PBEsol gives In5GaAl2N4P4 (Pm) an alloy formation enthalpy from the R3m parent compounds Ga3AlN2P2 and In3AlN2P2 of -36.14 meV/atom.